| Formula | Space group | Case | Theory | Remark | Result | experiment |
|---|---|---|---|---|---|---|
| LuLiSTe | P3m1, trigonal | (11-20) slab, 12.2 Å thick layer | r2SCAN+D3(BJ)+SOC | - | EA 3.00 eV | - |
| Y₂Pd₆B (yttrium palladium boride) | R-3m, rhombohedral | (0001) slab, 18.5 Å thick layer | HSE | doubtful: it includes the strain energy of another functional's geometry | surface energy per unit area 1.32 J/m^2 | - |
| AgCu4AuSn2 | Amm2 | neutral Sn-on-Cu antisite (site 1 of 2), 32-atom cell | r2SCAN+SOC | - | electronic DOS in a window of about ±0.4 eV centered on the Fermi energy 0.257 states/eV per atom | - |
| Ir₃SeSTe₄ | Cm, monoclinic | - | MS1 | - | electronic DOS in a window of about ±0.4 eV centered on the Fermi energy 0.202 states/eV per atom | - |
| Ge₂Si₅ | I-4m2, tetragonal | - | GW (G₀W₀@r2SCAN) | - | theoretical max. energy gap near EF 0.986 eV; theoretical HOMO-LUMO gap 0.986 eV | - |
| Cu₂SiS₃ | Cm, monoclinic | - | HSE | - | theoretical max. energy gap near EF 2.411 eV; theoretical HOMO-LUMO gap 2.411 eV | Cu2SiS3 (phase not stated): band gap 2.56 eV |
| orthorhombic CuSrO₂ | - | (100) slab, 8.9 Å thick layer | HSE | - | work function Φ 2.75 eV | - |
| δ-CuTi | - | - | DFT-LDA | - | electronic DOS in a window of about ±0.4 eV centered on the Fermi energy 1.228 states/eV per atom | - |
| ordered TaW₀.₅Mo₀.₅Se₄ | P-6m2, hexagonal | neutral V_Ta defect, 36-atom simulation cell | r2SCAN-L | - | electronic DOS in a window of about ±0.4 eV centered on the Fermi energy 0.360 states/eV per atom | - |
| ordered Sn₀.₅Si₁.₅GeC | Fmm2, orthorhombic | neutral Siᵢ defect, 32-atom cell, chemical potentials of the pure elements | r²SCAN | doubtful: the cells may differ in a second way, such as a distortion that only some of them made, so their differences needn't come from the stated change | E_form 2.17 eV | - |
| SnNi₂Se₃ (tin nickel selenide) | P-3m1, trigonal | (0001) slab, 5.1 Å thick layer | PBEsol+DMFT | - | max. long-lived d moment (PM state) 0.194 μ_B; instantaneous d-shell moment (maximum over sites) 1.099 μ_B; quasiparticle mass renormalization 1.189 | - |
| Tl₂PtCl₆ (thallium hexachloroplatinate) | Fm-3m, cubic | (111) slab, 22.4 Å thick layer | HSE | - | theoretical minimum direct energy gap 3.046 eV | - |